DFT results

With HSE06 hybrid DFT, we obtain for a Ga_Zn-v_O pair in monoclinic InGaZnO4 [P2/m] (chemically ordered alloy) a complex binding energy for p-type limit, EF = Ev (isolated defects minus complex) of -0.92 eV, a complex binding energy for EF = Ev + Eg/2 (isolated defects minus complex) of -0.92 eV, a complex binding energy for n-type limit, EF = Ec (isolated defects minus complex) of -0.24 eV and a complex binding energy for neutral defects (isolated defects minus complex) of -0.24 eV.
With PBE0, we obtain for an Al_La-v_La pair in hexagonal La2O3 (remark: the host may rearrange around Al_La–v_La(0); Al_La–v_La can rearrange into a lower defect; the host may rearrange around v_La(0)) a complex binding energy for Al_La (q = 0) + v_La (q = 0) -> (Al_La–v_La) (q = 0) (isolated defects minus complex) of 0.50 eV.
Calculations on a S_O-S_O pair in baddeleyite-type HfO2 with HSE06 hybrid DFT (remark: the host may rearrange around S_O–S_O(+8); S_O–S_O(+8) may not be converged; a level of S_O–S_O may be missing) yield a complex binding energy for S_O (q = +4) + S_O (q = +4) -> (S_O–S_O) (q = +8) (isolated defects minus complex) of -1.54 eV.
Calculations on a Sr_Hf-Y_Zr pair in monoclinic HfZrO4 [Pc] (chemically ordered alloy) with r2SCAN meta-GGA (remark: the host may rearrange around Sr_Hf–Y_Zr(+1); the host may rearrange around Sr_Hf(+2)) yield a complex binding energy for Sr_Hf (q = +2) + Y_Zr (q = -1) -> (Sr_Hf–Y_Zr) (q = +1) (isolated defects minus complex) of 0.28 eV.
Calculations on an In_Ga-v_Ga pair in β-Ga2O3 [C2/m] with PBE0 (remark: In_Ga–v_Ga can rearrange into a lower defect; v_Ga can rearrange into a lower defect) yield a complex binding energy for In_Ga (q = 0) + v_Ga (q = 0) -> (In_Ga–v_Ga) (q = 0) (isolated defects minus complex) of 0.00 eV and a complex binding energy for In_Ga (q = 0) + v_Ga (q = -1) -> (In_Ga–v_Ga) (q = -1) (isolated defects minus complex) of 0.20 eV.
Calculations on a C_O-H_i pair in alpha-quartz SiO2 with HSE06 hybrid DFT yield a complex binding energy for p-type limit, EF = Ev (isolated defects minus complex) of -2.92 eV, a complex binding energy for EF = Ev + Eg/2 (isolated defects minus complex) of 3.30 eV, a complex binding energy for n-type limit, EF = Ec (isolated defects minus complex) of -0.29 eV and a complex binding energy for neutral defects (isolated defects minus complex) of 4.98 eV.
Calculations on a N_O-Si_Zn pair in zincite (ZnO) with HSE06 hybrid DFT (remark: the host may rearrange around N_O(+3)) yield a complex binding energy for p-type limit, EF = Ev (isolated defects minus complex) of -1.16 eV.
Calculations on a Mg_Sc-Zr_Sc pair in cubic Sc2O3 [Ia-3] with r2SCAN meta-GGA yield a complex binding energy for Mg_Sc (q = -1) + Zr_Sc (q = +1) -> (Mg_Sc–Zr_Sc) (q = 0) (isolated defects minus complex) of 0.32 eV and a complex binding energy for Mg_Sc (q = -1) + Zr_Sc (q = -1) -> (Mg_Sc–Zr_Sc) (q = -2) (isolated defects minus complex) of -0.08 eV.
Calculations on a Mg_Zr-Nb_Zr pair in baddeleyite (ZrO2) with HSE06 hybrid DFT yield a complex binding energy for EF = Ev + Eg/2 (isolated defects minus complex) of 0.55 eV, a complex binding energy for n-type limit, EF = Ec (isolated defects minus complex) of -0.30 eV and a complex binding energy for neutral defects (isolated defects minus complex) of 2.48 eV.
With HSE06 hybrid DFT, we obtain for a Li_Ga-S_N pair in wurtzite GaN a complex binding energy for p-type limit, EF = Ev (isolated defects minus complex) of 1.03 eV, a complex binding energy for EF = Ev + Eg/2 (isolated defects minus complex) of 1.71 eV, a complex binding energy for n-type limit, EF = Ec (isolated defects minus complex) of 1.71 eV and a complex binding energy for neutral defects (isolated defects minus complex) of 3.93 eV.
With HSE06 hybrid DFT, we obtain for a Be_Ga-Ga_As pair in ZB GaAs a complex binding energy for p-type limit, EF = Ev (isolated defects minus complex) of 0.64 eV, a complex binding energy for EF = Ev + Eg/2 (isolated defects minus complex) of 0.18 eV, a complex binding energy for n-type limit, EF = Ec (isolated defects minus complex) of -0.96 eV and a complex binding energy for neutral defects (isolated defects minus complex) of 0.75 eV.
With r2SCAN meta-GGA, we obtain for a Bi_Ge-O_i pair in diamond-cubic Ge a complex binding energy for Bi_Ge (q = +1) + O_i (q = 0) -> (Bi_Ge–O_i) (q = +1) (isolated defects minus complex) of -0.03 eV.
With HSE06 hybrid DFT, we obtain for a Ge_Al-Zr_Al pair in α-Al2O3 (remark: some electrons of Ge_Al–Zr_Al(-3) may be the host's own) a complex binding energy for Ge_Al (q = -2) + Zr_Al (q = -1) -> (Ge_Al–Zr_Al) (q = -3) (isolated defects minus complex) of 1.25 eV.
Calculations on a Te_P-Te_P pair in zinc-blende GaP with HSE06 hybrid DFT yield a complex binding energy for Te_P (q = +1) + Te_P (q = +1) -> (Te_P–Te_P) (q = +2) (isolated defects minus complex) of -0.35 eV.
With r2SCAN meta-GGA, we obtain for an Al_Si-Mg_Si pair in beta-Si3N4 a complex binding energy for Al_Si (q = 0) + Mg_Si (q = -1) -> (Al_Si–Mg_Si) (q = -1) (isolated defects minus complex) of 0.11 eV, a complex binding energy for Al_Si (q = -1) + Mg_Si (q = -1) -> (Al_Si–Mg_Si) (q = -2) (isolated defects minus complex) of -0.36 eV and a complex binding energy for Al_Si (q = -1) + Mg_Si (q = -2) -> (Al_Si–Mg_Si) (q = -3) (isolated defects minus complex) of -1.44 eV.
With HSE06 hybrid DFT, we obtain for Ga on In's site next to N on O's site in bixbyite In2O3 [Ia-3] a complex binding energy for EF = Ev + Eg/2 (isolated defects minus complex) of 0.99 eV, a complex binding energy for n-type limit, EF = Ec (isolated defects minus complex) of -0.02 eV and a complex binding energy for neutral defects (isolated defects minus complex) of 0.11 eV.
Calculations on a Hf_Ge-P_Ge pair in quartz-type GeO2 with HSE06 hybrid DFT yield a complex binding energy for Fermi level at the host's own trapped hole's level (isolated defects minus complex) of 0.19 eV, a complex binding energy for EF = Ev + Eg/2 (isolated defects minus complex) of 0.36 eV and a complex binding energy for neutral defects (isolated defects minus complex) of 0.36 eV.
With HSE06 hybrid DFT, we obtain for a v_C-v_C pair in 4H-SiC a complex binding energy for v_C (q = +2) + v_C (q = +2) -> (v_C–v_C) (q = +4) (isolated defects minus complex) of -1.39 eV, a complex binding energy for v_C (q = +1) + v_C (q = +2) -> (v_C–v_C) (q = +3) (isolated defects minus complex) of -0.10 eV, a complex binding energy for v_C (q = +1) + v_C (q = +1) -> (v_C–v_C) (q = +2) (isolated defects minus complex) of 1.12 eV, a complex binding energy for v_C (q = 0) + v_C (q = +1) -> (v_C–v_C) (q = +1) (isolated defects minus complex) of 1.58 eV, a complex binding energy for v_C (q = 0) + v_C (q = 0) -> (v_C–v_C) (q = 0) (isolated defects minus complex) of 1.66 eV and a complex binding energy for v_C (q = -1) + v_C (q = 0) -> (v_C–v_C) (q = -1) (isolated defects minus complex) of 2.01 eV.
Calculations on an Au_Si-C_i pair in diamond cubic Si with HSE06 hybrid DFT (remark: Au_Si–C_i(-1) can rearrange into a lower defect; Au_Si–C_i can rearrange into a lower defect) yield a complex binding energy for Au_Si (q = -1) + C_i (q = 0) -> (Au_Si–C_i) (q = -1) (isolated defects minus complex) of 1.59 eV.
Calculations on Al on Si's site next to C on N's site in Si2N2O [Cmc21] with PBE0 yield a complex binding energy for Al_Si (q = 0) + C_N (q = 0) -> (Al_Si–C_N) (q = 0) (isolated defects minus complex) of 0.10 eV, a complex binding energy for Al_Si (q = -1) + C_N (q = 0) -> (Al_Si–C_N) (q = -1) (isolated defects minus complex) of -0.35 eV and a complex binding energy for Al_Si (q = -1) + C_N (q = -1) -> (Al_Si–C_N) (q = -2) (isolated defects minus complex) of -1.49 eV.
With r2SCAN meta-GGA, we obtain for Ge on Y's site next to N on O's site in cubic Y2O3 [Ia-3] (remark: some electrons of Ge_Y–N_O(-3) may be the host's own; some electrons of Ge_Y(-2) may be the host's own) a complex binding energy for Ge_Y (q = -2) + N_O (q = -1) -> (Ge_Y–N_O) (q = -3) (isolated defects minus complex) of 0.12 eV.
With HSE06 hybrid DFT, we obtain for a Si_Al-Si_Al pair in rhombohedral LaAlO3 a complex binding energy for p-type limit, EF = Ev (isolated defects minus complex) of -0.23 eV, a complex binding energy for EF = Ev + Eg/2 (isolated defects minus complex) of -0.23 eV, a complex binding energy for n-type limit, EF = Ec (isolated defects minus complex) of -0.23 eV and a complex binding energy for neutral defects (isolated defects minus complex) of -0.23 eV.